{"compound": "ordered Mg₀.₅Hg₀.₅O", "space_group": "R3̄m", "method": "a photodiode's simulation (drift-diffusion, with HSE06's gap and AMSET on r2SCAN's bands)", "photodiode 3 dB bandwidth [GHz]": 6.31, "bandwidth × quantum efficiency [GHz]": 6.31, "J_sat [A/cm²]": 272.4, "QE (λ = 193 nm) [%]": 100}